DFT results

| formula | symmetry | method | atomic volume [A^3/atom] |
|---|---|---|---|
| RhNi3 | Pmmn | DFT (PBEsol) | 11.3 |